Simulation summary

The reaction Si-F + HCl → Si-Cl + HF of one molecule with one Si-F bond in fluorosilicate glass (SiOF) with 7% F (modelled as Si36F8O68) (mean over 3 typical bonds) was studied in rev-vdW-DF2 on r2SCAN+rVV10 geometries (remark: barely checked against measurements; the glass is a bond-switching model; probably about 0.2 eV too low, to judge by coupled cluster on molecules), where its saddle-point energy (isolated molecule + pristine glass taken as zero) equals 1.51 eV and its E_act with respect to the molecule's most favorable state next to the bond equals 1.83 eV.